A nearest-neighbor Mg$_{\mathrm{Ga}}$–N$_{\mathrm{O}}$ pair in β-Ga$_{2}$O$_{3}$ (C2/m) (charge 0, on the O site with 3 Ga at 1.84 to 1.94 Å and the Ga site with 6 O at 1.94 to 2.07 Å, atom: Ga with 3 O at 1.84 to 1.88 Å and 1 N at 1.93 Å, 1.9 Å from the defect) was studied in r2SCAN, where its Ga Bader charge q (ground state) equals 1.83 e and its Δq$_{Bader}$(Ga) relative to the pristine bulk equals -0.08 e.
Within r2SCAN, a nearest-neighbor Mg$_{\mathrm{Ga}}$–V$_{\mathrm{P}}$ pair in 3C-GaP (charge 0, atom: Ga with 3 P at 2.38 to 2.41 Å, 2.1 Å from the defect) (remark: the vacancy's electrons may be shared out unevenly) is found to have a Ga Bader charge q (ground state) of 0.41 e and a Δq$_{Bader}$(Ga) relative to the pristine bulk of -0.39 e.
A surface Ga atom (bonded to 3 N, and to N of the adsorbate; level with the adsorbate-free surface's top heavy atom; Ga-N 1.92 to 1.96 Å, Ga-adsorbate N 1.96 Å) beside intact adsorbed Sn(NMe2)4 on pristine GaN(10-10) (adsorbate coverage of 1.01 per nm²) was studied in r2SCAN on r2SCAN+rVV10 geometries, where its ground-state q$_{Bader}$(Ga) equals 1.63 e and its Q$_{Bader}$ of Ga (final state, incl. core-hole charge) equals 1.94 e.
Within r2SCAN, a nearest-neighbor Ga$_{\mathrm{Al}}$–Ga$_{\mathrm{Al}}$ pair in α-Al$_{2}$O$_{3}$ (R-3c) (charge 0, atom: Ga with 6 O at 1.90 to 2.05 Å, part of the defect) is found to have a Ga Bader charge q (ground state) of 1.98 e.
A surface Ga atom (bonded to 3 As, and to Co of the adsorbate; 0.3 Å below the adsorbate-free surface's top heavy atom) beside intact adsorbed CoCp(CO)2 on bare GaAs(110) (coverage 0.74 per nm²) was studied in r2SCAN on r2SCAN+rVV10 geometries, where its ground-state q$_{Bader}$(Ga) equals 0.66 e and its Q$_{Bader}$ of Ga (final state, incl. core-hole charge) equals 0.53 e.